Simulation summary

At the r2SCAN ΔSCF on r2SCAN+rVV10 geometries level, a surface O atom (bonded to Si, and to Ru of the adsorbate; 0.2 Å below the adsorbate-free surface's top heavy atom) beside the adsorbed product of the step O-Ru(C5H5)* + H2 → O-RuH* + CpH (earlier: RuCp2 binds at O-H and loses Cp as CpH) on α-cristobalite SiO2(101) with 4.9 single silanols per nm² (coverage 0.61 per nm²) (remark: its lab check passed, but had no case like this; the product may have lower forms) shows an O 1s core-electron binding energy (CEBE) from the adsorbate-free substrate's vacuum level on a scale anchored to one measured line of 535.81 eV, an O 1s BE shift from the substrate signal of -2.17 eV, an initial-state O 1s chemical shift referenced to the substrate signal of -1.35 eV and a ΔBE_final(O 1s) vs. substrate peak of -0.82 eV.